Compound	Symmetry	Case	Theory	Remark	Result
Sr2Ga3Al	Cm	-	DFT (PBEsol)	-	B0 48 GPa
rhombohedral GeSbS3	R-3, No. 148	-	DFT-LDA	doubtful: the gap is so narrow that the bands may be inverted	directionally averaged hole effective mass (harmonic mean) 0.305 m_0
trigonal Zr3Se4Te2	P3m1, No. 156	-	rVV10	-	stiffness matrix element C33 43.85 GPa; stiffness matrix element C44 11.59 GPa; Poisson's ratio (Hill) 0.244
tetragonal Ag2ZnPbS4	I-4, No. 82	-	PBEsol+D3(BJ)	-	lowest zone-center optical phonon frequency (negative if imaginary) 17.72 cm^-1
VCo3Al2	P4/mmm	on the lattice of ZrCo3Al2	DFT (PBEsol)	-	lowest zone-center optical phonon frequency (negative if imaginary) 125.7 cm^-1
tetragonal Nb3B2	P4/mbm, No. 127	-	r2SCAN meta-GGA	-	average volume per atom 12.7 A^3/atom
trigonal BaVZnF6	P312, No. 149	-	r²SCAN+D3(BJ)	-	formation energy from the elements -3.25 eV atom⁻¹
orthorhombic Sc3Hf	Immm, No. 71	-	DFT (PBEsol)	-	average volume per atom 22.6 A^3/atom
tetragonal Mo3Pt2Cu3	P-4m2, No. 115	-	PET-OMat-S (machine-learned potential)	-	B0 205 GPa
Ga4AlInAs2Sb4	C2	-	r2SCAN meta-GGA	doubtful: the gap is so narrow that the bands may be inverted	directionally averaged hole effective mass (harmonic mean) 0.070 m_0
rhombohedral Hf2Mn3Fe	R-3m, No. 166	[0001] axis strained uniaxially by +1%	HSE06 hybrid DFT	doubtful	energy relative to the unstrained structure 1.202 meV/atom; σ_uniaxial (tensile > 0) 1.913 GPa
orthorhombic BAl3P3Sb	Pmm2, No. 25	-	r2SCAN meta-GGA	-	average volume per atom 20.1 A^3/atom